Crystal, Symmetry, Functional, Computed G0W0 band gap without excitonic effects [eV]
Ca3GeO, Pnma, "G0W0@r2SCAN, before the exciton", 0.94
Sn3F8, P21/c, "G0W0@r2SCAN, before the exciton", 6.19
C2H6N4S2, C2/c, "G0W0@r2SCAN, before the exciton", 6.01
Ir3Si5, P21/c, "G0W0@r2SCAN, before the exciton", 1.33
Ta2ThO7, C2/m, "G0W0@r2SCAN, before the exciton", 4.59
hexagonal InYO3, P63cm, "G0W0@r2SCAN, before the exciton", 4.00
SnTi4O10, P42/mnm, "G0W0@r2SCAN, before the exciton", 3.52
In2C3N6, R-3c, "G0W0@r2SCAN, before the exciton", 4.26
Na6ZnZr3Si2O24P4, P1, "G0W0@r2SCAN, before the exciton", 7.66
MoCdTeO6, P-421m, "G0W0@r2SCAN, before the exciton", 5.05
AlNaP2S6, Fdd2, "G0W0@r2SCAN, before the exciton", 4.52
InS, Pnnm, "G0W0@r2SCAN, before the exciton", 2.36
diopside (MgCaSi2O6), -, "G0W0@r2SCAN, before the exciton", 8.52
Mg3TeO6, R3, "G0W0@r2SCAN, before the exciton", 6.23
MgB2C2, Pnnm, "G0W0@r2SCAN, before the exciton", 2.36
Ruddlesden-Popper SnBa2O4, I4/mmm, "G0W0@r2SCAN, before the exciton", 4.92
Bi2BaO6, P-31m, "G0W0@r2SCAN, before the exciton", 3.34
TlGe3SbTe5, R3m, "G0W0@r2SCAN, before the exciton", 0.67
TiMgN2, R-3m, "G0W0@r2SCAN, before the exciton", 1.33
TiBa2Se4, P21/m, "G0W0@r2SCAN, before the exciton", 3.18
HgCd3Se4, P-43m, "G0W0@r2SCAN, before the exciton", 1.14
AuSbSO2F6, P21/c, "G0W0@r2SCAN, before the exciton", 4.68
Na3Ag3W2O6F6, R-3, "G0W0@r2SCAN, before the exciton", 4.30
Al2MgO4 spinel, -, "G0W0@r2SCAN, before the exciton", 8.77
Zn3BO7P, Pna21, "G0W0@r2SCAN, before the exciton", 6.18
tetragonal scheelite BiVO4, I41/a, "G0W0@r2SCAN, before the exciton", 3.50
Mo3K2O10, C2/c, "G0W0@r2SCAN, before the exciton", 5.76
Mg2TeO5, C2/c, "G0W0@r2SCAN, before the exciton", 5.60
bixbyite In2O3, Ia-3, "G0W0@r2SCAN, before the exciton", 2.85
Cs3Bi2I6Cl3, P-3m1, "G0W0@r2SCAN, before the exciton", 3.44
CdCa4O5, I4/m, "G0W0@r2SCAN, before the exciton", 4.67
Mg2O(SO4), C2/m, "G0W0@r2SCAN, before the exciton", 8.32